Calculated properties

## MgHgZn2O4 (I-42m)
MACE-MPA-0 (machine-learned potential) results
elastic constant C44: 49.19 GPa
Poisson's ratio (Hill): 0.364
longitudinal acoustic velocity (polycrystalline average): 4.799 km s⁻¹
shear sound speed (polycrystalline): 2.219 km s⁻¹
Debye temperature from elastic wave velocities: 311.4 K

## Heusler TiRu2Ga (Fm-3m)
DFT-r2SCAN results
elastic constant C44: 111.5 GPa
Poisson's ratio (Hill): 0.312
longitudinal acoustic velocity (polycrystalline average): 6.199 km s⁻¹
shear sound speed (polycrystalline): 3.242 km s⁻¹
Debye temperature from elastic wave velocities: 448.4 K

## HfZr4Hg (P4/mmm)
PET-OMat-S (machine-learned potential) results
elastic constant C44: 54.92 GPa
Poisson's ratio (Hill): 0.355
longitudinal acoustic velocity (polycrystalline average): 3.759 km s⁻¹
shear sound speed (polycrystalline): 1.781 km s⁻¹
Debye temperature from elastic wave velocities: 211.0 K

## HfFe4Pd (F-43m)
DFT-HSE06 results
elastic constant C44: 78.18 GPa
maximum spin magnetic moment on a single atom: 2.998 Bohr magnetons
Poisson's ratio (Hill): 0.278
longitudinal acoustic velocity (polycrystalline average): 4.915 km s⁻¹
shear sound speed (polycrystalline): 2.727 km s⁻¹
Debye temperature from elastic wave velocities: 372.5 K

## CaMgAuSi2 (I-4m2)
MACE-MPA-0 (machine-learned potential) results
elastic constant C44: 38.27 GPa
Poisson's ratio (Hill): 0.277
longitudinal acoustic velocity (polycrystalline average): 4.845 km s⁻¹
shear sound speed (polycrystalline): 2.691 km s⁻¹
Debye temperature from elastic wave velocities: 332.0 K

## Ti2Ir2In (P4/mbm)
MACE-MPA-0 (machine-learned potential) results
elastic constant C44: 61.00 GPa
Poisson's ratio (Hill): 0.323
longitudinal acoustic velocity (polycrystalline average): 4.503 km s⁻¹
shear sound speed (polycrystalline): 2.302 km s⁻¹
Debye temperature from elastic wave velocities: 300.9 K

## SrPdCl6 (R-3)
SevenNet-l3i5 (machine-learned potential) results
elastic constant C44: 7.01 GPa
Poisson's ratio (Hill): 0.390
longitudinal acoustic velocity (polycrystalline average): 2.826 km s⁻¹
shear sound speed (polycrystalline): 1.201 km s⁻¹
Debye temperature from elastic wave velocities: 135.7 K

## MnCoAl (I4mm)
PET-OMat-S (machine-learned potential) results
remark: doubtful: it relaxed to a cell whose proportions differ from the given one's by over 8%
elastic constant C44: 104.9 GPa
Poisson's ratio (Hill): 0.278
longitudinal acoustic velocity (polycrystalline average): 5.946 km s⁻¹
shear sound speed (polycrystalline): 3.296 km s⁻¹
Debye temperature from elastic wave velocities: 470.1 K

## Al2RuCu2 (I4/mmm)
MACE-MPA-0 (machine-learned potential) results
elastic constant C44: 96.05 GPa
Poisson's ratio (Hill): 0.265
longitudinal acoustic velocity (polycrystalline average): 6.149 km s⁻¹
shear sound speed (polycrystalline): 3.479 km s⁻¹
Debye temperature from elastic wave velocities: 488.3 K

## CaMoO4 (I4_1/a), external pressure of 16 GPa
PET-MAD-S 1.6 (machine-learned potential) results
elastic constant C44: 48.89 GPa
Poisson's ratio (Hill): 0.414
longitudinal acoustic velocity (polycrystalline average): 6.231 km s⁻¹
shear sound speed (polycrystalline): 2.384 km s⁻¹
Debye temperature from elastic wave velocities: 358.8 K
experimental value: CaMoO4 (I41/a) at ambient pressure: Poisson's ratio 0.29, transverse speed of sound 3.06 km/s (293 K, Hill average from single-crystal elastic constants), Debye temperature 432.8 K (298 K, from elastic constants, Hill average from single-crystal elastic constants, ultrasonic pulse); CaMoO4 (tetragonal 4/m, I41/a) at ambient pressure: C44 36.9 GPa (single crystal); CaMoO4 (tetragonal, I41/a) at ambient pressure: longitudinal speed of sound 5.601 km/s (single crystal, 298 K, Hill average of single-crystal constants, adiabatic, ultrasonic pulse)

## Ni7Ge (P-6m2)
SevenNet-l3i5 (machine-learned potential) results
elastic constant C44: 56.94 GPa
Poisson's ratio (Hill): 0.349
longitudinal acoustic velocity (polycrystalline average): 5.612 km s⁻¹
shear sound speed (polycrystalline): 2.703 km s⁻¹
Debye temperature from elastic wave velocities: 405.3 K

## Cr5Cu (P4/mmm)
SevenNet-l3i5 (machine-learned potential) results
elastic constant C44: 73.00 GPa
Poisson's ratio (Hill): 0.370
longitudinal acoustic velocity (polycrystalline average): 5.936 km s⁻¹
shear sound speed (polycrystalline): 2.696 km s⁻¹
Debye temperature from elastic wave velocities: 397.4 K

## ordered Ta0.4Nb0.6 (I4/mmm), at the lattice parameters of Ta2Mo3
PET-OMat-S (machine-learned potential) results
elastic constant C44: 17.63 GPa
Poisson's ratio (Hill): 0.448
longitudinal acoustic velocity (polycrystalline average): 4.805 km s⁻¹
shear sound speed (polycrystalline): 1.474 km s⁻¹
Debye temperature from elastic wave velocities: 195.9 K
experimental value: unstrained Ta0.4Nb0.6 (alloy, Im-3m): Debye temperature 260 K

## Ni4Cu5 (I4/mmm)
EAM (force field) results
elastic constant C44: 103.0 GPa
Poisson's ratio (Hill): 0.273
longitudinal acoustic velocity (polycrystalline average): 5.039 km s⁻¹
shear sound speed (polycrystalline): 2.818 km s⁻¹
Debye temperature from elastic wave velocities: 414.8 K

## ordered Sn0.5Si6.5Pb (P-42m)
GFN1-xTB (tight binding) results
elastic constant C44: 35.24 GPa
Poisson's ratio (Hill): 0.317
longitudinal acoustic velocity (polycrystalline average): 5.454 km s⁻¹
shear sound speed (polycrystalline): 2.824 km s⁻¹
Debye temperature from elastic wave velocities: 323.7 K

## CrAs2 (P6_3/mmc)
DFT-r2SCAN results
elastic constant C44: 63.14 GPa
Poisson's ratio (Hill): 0.303
longitudinal acoustic velocity (polycrystalline average): 5.151 km s⁻¹
shear sound speed (polycrystalline): 2.740 km s⁻¹
Debye temperature from elastic wave velocities: 353.2 K

## Yb3InN2 (P63/mmc)
PET-OMat-S (machine-learned potential) results
remark: doubtful: it relaxed to a cell whose proportions differ from the given one's by over 8%
elastic constant C44: 58.51 GPa
Poisson's ratio (Hill): 0.233
longitudinal acoustic velocity (polycrystalline average): 4.323 km s⁻¹
shear sound speed (polycrystalline): 2.552 km s⁻¹
Debye temperature from elastic wave velocities: 322.9 K

## Cs2MnF4 (I4/mmm)
N12 results
elastic constant C44: 11.52 GPa
maximum spin magnetic moment on a single atom: 4.526 Bohr magnetons
Poisson's ratio (Hill): 0.294
longitudinal acoustic velocity (polycrystalline average): 3.357 km s⁻¹
shear sound speed (polycrystalline): 1.814 km s⁻¹
Debye temperature from elastic wave velocities: 224.4 K

## Nb2Fe3 (I4/mmm)
PET-OMat-S (machine-learned potential) results
elastic constant C44: 56.11 GPa
Poisson's ratio (Hill): 0.360
longitudinal acoustic velocity (polycrystalline average): 5.346 km s⁻¹
shear sound speed (polycrystalline): 2.497 km s⁻¹
Debye temperature from elastic wave velocities: 347.1 K

## KBe4As3 (P4/mmm)
PET-OMAD-S (machine-learned potential) results
elastic constant C44: 24.84 GPa
Poisson's ratio (Hill): 0.230
longitudinal acoustic velocity (polycrystalline average): 4.921 km s⁻¹
shear sound speed (polycrystalline): 2.916 km s⁻¹
Debye temperature from elastic wave velocities: 374.8 K

## Mg3CdGeO6 (R3m)
PET-OMat-S (machine-learned potential) results
elastic constant C44: 12.92 GPa
Poisson's ratio (Hill): 0.401
longitudinal acoustic velocity (polycrystalline average): 5.814 km s⁻¹
shear sound speed (polycrystalline): 2.364 km s⁻¹
Debye temperature from elastic wave velocities: 340.5 K

## VGe2 (I4/mmm)
PET-OMAD-S (machine-learned potential) results
elastic constant C44: 130.8 GPa
Poisson's ratio (Hill): 0.211
longitudinal acoustic velocity (polycrystalline average): 5.979 km s⁻¹
shear sound speed (polycrystalline): 3.620 km s⁻¹
Debye temperature from elastic wave velocities: 491.0 K

## ordered AlP0.75As0.25 (R3m)
PET-OMat-S+D3(BJ) (machine-learned potential) results
elastic constant C44: 39.09 GPa
Poisson's ratio (Hill): 0.274
estimated Vickers hardness (empirical correlation): 6.746 GPa
longitudinal acoustic velocity (polycrystalline average): 7.229 km s⁻¹
shear sound speed (polycrystalline): 4.034 km s⁻¹
Debye temperature from elastic wave velocities: 485.8 K

## Nb3Pt2 (I4/mmm)
PET-MAD-S 1.6 (machine-learned potential) results
elastic constant C44: 60.46 GPa
Poisson's ratio (Hill): 0.384
longitudinal acoustic velocity (polycrystalline average): 4.199 km s⁻¹
shear sound speed (polycrystalline): 1.821 km s⁻¹
Debye temperature from elastic wave velocities: 237.3 K